First-principles data

rev-vdW-DF2 predicts that BrClPdTe (P$\bar{1}$) has a volume of 25.1 Å3/atom. r2SCAN+rVV10 gives In3SbTe3 (I4132) a volume of 30.9 Å3/atom.